{"formula": "RaCdOSe", "sg": "P63mc", "xc": "r2SCAN+rVV10", "electron density of states mass [m_e]": 0.21, "effective density of conduction states at 300 K [per cm³]": 2.4e+18, "distance to the next conduction band [eV]": 0.56, "hole mass [m_e]": 2.9, "hole density of states mass [m_e]": 9.2, "effective density of valence states at 300 K [per cm³]": 7e+20}